Simulation summary

* yttrium on hafnium's site in a stack of monoclinic HfO2(010) sandwiched between TiN(001) electrodes, at interface 1, 2.8 Å from the electrode's outer plane, bonded to 7 O, 9.4×10¹³ per cm²: HSE06 (remark: one site in one model; a hybrid's energy for a metal is a doubtful reference; not checked against measurements) formation energy at the electrode's Fermi level (against hcp Y and hcp Hf) -1.06 eV
* V_O in a Ti3AlC(001)-electrode stack of amorphous HfO2, interface #1, 1.8 Å from the electrode's outermost atomic layer, first shell of 1 Al and 2 Hf, 7.2×10¹³/cm²: PBEsol (remark: one site in one model; not checked against measurements) E^f at EF of the metal electrode, vs. O2 molecules 5.31 eV, E_scav(O), this site → interstitial in the electrode interior (negative = exothermic) 0.97 eV, energy cost of moving oxygen from this site into an existing carbon vacancy in the electrode (negative when favourable) -0.64 eV, segregation energy of this site's O to the nearer interface (negative = segregation favored) 0.56 eV
* O vacancy in Pt(111)/m-HfO2(010)/Pt(111), interface #2, 2.1 Å from the electrode's outermost atomic layer, first shell of 3 Hf and 1 Pt, 9.4×10¹³/cm²: HSE06 (remark: one site in one model; run without spin; not checked against measurements) E^f at EF of the metal electrode, vs. O2 molecules 2.41 eV, E_scav(O), this site → interstitial in the electrode interior (negative = exothermic) 3.57 eV, segregation energy of this site's O to the nearer interface (negative = segregation favored) 0.00 eV
* V_O in a TaN(001)-electrode stack of amorphous Al2O3, N = 8.0×10¹³ cm⁻², a-Al2O3 site coordinated to 3 Al, 5.2 Å from the electrode's outermost plane at interface 1: HSE06 (remark: one site in one model; includes a wider rearrangement of the stack; not checked against measurements) E^f at EF of the metal electrode, vs. O2 molecules 5.06 eV, segregation energy of this site's O to the nearer interface (negative = segregation favored) 0.02 eV
* La_Hf in W(001)/o-Hf0.5Zr0.5O2/W(001), at interface 1, 2.4 Å from the electrode's outer plane, bonded to 6 O, 7.5×10¹³ per cm²: r²SCAN (remark: one site in one model; includes another atom's leaving its site; not checked against measurements) energy to form the defect with electrons exchanged at the electrode Fermi level and atoms with dhcp lanthanum and hcp hafnium -0.72 eV
* H on O's site in a stack of amorphous Al2O3 between Mo(110) electrodes, interface #1, 0.9 Å from the electrode's outermost atomic layer, first shell of 1 Al and 3 Mo, 8.9×10¹³/cm²: PBEsol (remark: one site in one model; the defect moves or rebonds away from this site; includes a wider rearrangement of the stack; not checked against measurements) ΔEf at the gate-electrode Fermi level, H2 and O2 molecules as references 3.20 eV
* H_i in an a-ZrO2 stack with TiN(001) electrodes on both sides, 1.8 angstrom from the electrode's outer atomic plane at interface no. 1, 8.6×10¹³ per square centimetre: LAK (remark: one site in one model; not checked against measurements) E^f at EF of the metal electrode, vs. H2 molecules -0.80 eV
* oxygen interstitial in an amorphous SiO2 capacitor stack with TaN(001) electrodes and 4.0 additional O atoms per nm², 2.0 angstrom from the electrode's outer atomic plane at interface no. 1, 8.0×10¹³ per square centimetre: PBEsol (remark: one site in one model; includes a wider rearrangement of the stack; not checked against measurements) E^f at EF of the metal electrode, vs. O2 molecules -3.46 eV
* N on O's site in a stack of monoclinic HfO2(001) between TaC(001) electrodes, interface #1, 2.1 Å from the electrode's outermost atomic layer, first shell of 2 Hf and 1 Ta, 7.5×10¹³/cm²: HSE06 (remark: one site in one model; not checked against measurements) ΔEf at the gate-electrode Fermi level, N2 and O2 molecules as references 3.09 eV
* V_O in a TaN(001)-electrode stack of amorphous HfO2, interface #2, 1.9 Å from the electrode's outermost atomic layer, first shell of 2 Hf and 1 Ta, 8.0×10¹³/cm²: PBEsol (remark: one site in one model; the defect moves or rebonds away from this site; includes a wider rearrangement of the stack; not checked against measurements) E^f at EF of the metal electrode, vs. O2 molecules 5.28 eV, E_scav(O), this site → interstitial in the electrode interior (negative = exothermic) 4.58 eV, energy cost of moving oxygen from this site into an existing nitrogen vacancy in the electrode (negative when favourable) 3.07 eV, segregation energy of this site's O to the nearer interface (negative = segregation favored) 0.90 eV
* substitutional Al_Ti in the a-Ta2O5-based stack between TiN(001) electrodes, O excess 5.2 nm⁻², at interface 1, in the electrode monolayer next to the oxide, with 5 N–defect and 1 O–defect bonds, 8.6×10¹³ cm⁻²: HSE06 (remark: one site in one model; a hybrid's energy for a metal is a doubtful reference; not checked against measurements) E_f(EF = electrode Fermi level) vs. fcc Al and hcp Ti 1.72 eV
* H_O substitution in the W(110)/amorphous HfO2/W(110) sandwich containing 6.2 extra O per nm², interface #1, 1.3 Å from the electrode's outermost atomic layer, first shell of 1 Hf and 2 W, 8.8×10¹³/cm²: LAK (remark: one site in one model; not checked against measurements) ΔEf at the gate-electrode Fermi level, H2 and O2 molecules as references 3.77 eV
* substitutional C at the O site in orthorhombic Hf0.5Zr0.5O2 between TiN(111) electrodes with an excess of 5.6 O per nm², interface #2, 1.4 Å from the electrode's outermost atomic layer, first shell of 3 Ti and 1 Zr, 6.3×10¹³/cm²: LAK (remark: one site in one model; not checked against measurements) formation energy at the electrode Fermi level, referenced to graphite and molecular O2 4.39 eV
* Mg in place of Si in the a-SiO2 stack between Ru(0001) electrodes, with an added 1.1 O/nm², at interface 1, 2.8 Å from the electrode's outer plane, bonded to 4 O, 10.5×10¹³ per cm²: PBEsol (remark: one site in one model; not checked against measurements) formation energy at the electrode's Fermi level (against hcp Mg and Si) 0.70 eV
* F on O's site in a stack of amorphous HfO2 and amorphous SiO2 between TiN(001) electrodes with 1.7 more O per nm², 11.0 Å from the electrode's outer plane at interface 1 (with the amorphous HfO2) and 1.2 Å from the boundary between the oxides, in the amorphous HfO2, at a site bonded to 3 Hf, 8.6×10¹³ per cm²: HSE06 (remark: one site in one model; includes a wider rearrangement of the stack; a lone defect's would differ; not checked against measurements) ΔEf at the gate-electrode Fermi level, F2 and O2 molecules as references 0.97 eV
* Mo on Hf's site in a stack of monoclinic HfO2(010) between Mo(110) electrodes with 5.6 more O per nm², interface #2, 10.5 Å from the electrode's outermost atomic layer, in the monoclinic phase of HfO2, CN = 7 (O), 9.4×10¹³/cm²: HSE06 (remark: one site in one model; a hybrid's energy for a metal is a doubtful reference; not checked against measurements) formation energy at the electrode's Fermi level (against bcc Mo and hcp Hf) 5.67 eV
* La on Al's site in a stack of amorphous Al2O3 between TiN(001) electrodes with 5.2 more O per nm², 3.6 Å from the electrode's outer plane at interface 1, in the amorphous Al2O3, at a site bonded to 1 N + 5 O, 8.6×10¹³ per cm²: LAK (remark: one site in one model; the defect moves or rebonds away from this site; includes a wider rearrangement of the stack; not checked against measurements) formation energy at the electrode's Fermi level (against double hcp La and fcc Al) -2.64 eV
* interstitial O in a stack of amorphous SiO2 between TiN(001) electrodes with 1.7 more O per nm², 2.2 Å inside the electrode from interface 1, 8.6×10¹³ per cm²: PBEsol (remark: one site in one model; the defect moves or rebonds away from this site; not checked against measurements) E^f at EF of the metal electrode, vs. O2 molecules -1.34 eV